Simulation summary

NbCu2 (P6/mmm) was studied in r²SCAN+D3(BJ)-ATM, where its average DOS within approximately ±0.2 eV of the Fermi level equals 0.275 states/eV per atom and its avg. Fermi velocity v<sub>F</sub> equals 5.826 10⁵ m/s. Ti<sub>5</sub>AlPb<sub>2</sub>(100) surface (I4/mcm) (10.6 Å film) was studied in DFT (LDA), where its average DOS within approximately ±0.2 eV of the Fermi level equals 1.401 states/eV per atom. Within DFT-HSE06, Sn<sub>2</sub>MnTe<sub>4</sub>(100) surface (C2/m) (6.8 Å film) is found to have an average DOS within approximately ±0.2 eV of the Fermi level of 0.314 states/eV per atom, a spin polarisation in the vicinity of the Fermi level of 23.40 % and a largest atomic spin magnetic moment of 4.269 Bohr magnetons. PdPtSb<sub>2</sub>(10-10) surface (P-3m1) (10.7 Å film) was studied in r²SCAN+SOC (remark: doubtful), where its average DOS within approximately ±0.2 eV of the Fermi level equals 0.509 states/eV per atom.